Simulation summary

| Compound | Case | Functional | Result |
|---|---|---|---|
| the reactant complex of the gas-phase reaction MoH2Cp2 + Si(OCH3)(OSiH3)3 → MoH(CH3O)Cp2 + SiH(OSiH3)3 | singlet; second reactant: a molecular model of a methoxy group; surface modeled: silica | ωB97X-D3(BJ) | r_Mo–H (bond cleaved in the reaction) 1.67 angstrom; Mayer bond order of the Mo–H bond broken in the reaction 0.81; r_Si–O (bond cleaved in the reaction) 1.63 angstrom; Mayer bond order of the Si–O bond broken in the reaction 1.23; distance between the Mo and O atoms that become bonded in the reaction 4.46 angstrom; Mo-O Mayer bond order (bond formed by the reaction) 0.00 |
| reactant complex of the gas-phase protolysis MoHCp2F + HF → MoCp2F2 + H2 | S = 0 | ωB97X-D3(BJ) | r_Mo–H (bond cleaved in the reaction) 1.66 angstrom; Mayer bond order of the Mo–H bond broken in the reaction 0.83; r_H–F (bond cleaved in the reaction) 0.97 angstrom; Mayer bond order of the H–F bond broken in the reaction 0.84; distance between the Mo and F atoms that become bonded in the reaction 3.54 angstrom; Mo-F Mayer bond order (bond formed by the reaction) 0.04 |
| gas-phase ligand-exchange reaction MoH2Cl3 + AlH3 → MoH3Cl2 + AlH2Cl | - | ωB97X-D3(BJ) | Mo–H internuclear separation for the new bond in the first-listed product 1.65 angstrom; first-product Mayer bond order for the newly created Mo–H bond 0.95; Hirshfeld partial charge on the Mo atom of the first product 0.53 e; length of the newly formed Al–Cl bond in the second product 2.10 angstrom; BO_Mayer(Al–Cl) of the new bond in product 2 1.18; Hirshfeld partial charge q(Al) in the second product 0.52 e |